Computed values

compound	symmetry	case	measured	method	remark	electron effective mass [electron masses]
potassium tetrafluoroscandate	I-4m2	-	-	PBE+SOC	-	2.40
TiSO5	Pnma	+1.6% biaxial strain in the (001) plane, other dimensions held	-	DFT (PBEsol)	doubtful	1.08
4H-zinc(II) sulfide	P63mc	-0.75% isotropic strain within the (0001) plane	unstrained ZnS (hexagonal (C6v)): electron mass = 0.28 m_e (single crystal)	DFT (r2SCAN)	-	0.20
PI3	-	sheet	-	DFT (LDA)	-	0.45
CdZnSe2	P63mc	+3% biaxial strain in the (0001) plane	-	DFT (PBEsol)	-	0.07
Ba2TiSnO6	Pmm2	+1% isotropic strain within the (010) plane	-	DFT (PBEsol)	-	0.38
SnSiC2	P3m1	-	-	DFT (PBEsol)	-	0.33
magnesium orthogermanate	P-3m1	+1.6% axial strain in the [11-20] direction	-	DFT (PBE)	-	0.37
Sc2AlN3	I-4m2	-	-	DFT (PBE)	-	0.67
TlRbH2	P4/mmm	-	-	DFT (PBE)	-	0.23
La2YAlO6	C2/m	-	-	DFT (PBEsol)	-	1.15
ordered AlAs0.5Sb0.5	P3m1	-1% axial strain in the [1-100] direction	-	DFT (LDA)	-	0.20
In2SeS	P-6m2	-	-	LDA (VWN)	doubtful: the gap is so narrow that the bands may be inverted	0.07
RbGaH4	I-4m2	strained +4.5% in shear between [001] and [110]	-	DFT (PBEsol)	-	0.38
TiSi3O8	C222	-	-	GLLB-SC	doubtful	5.14
Li2BiNbO6	Fm-3m	-	-	WC	-	0.26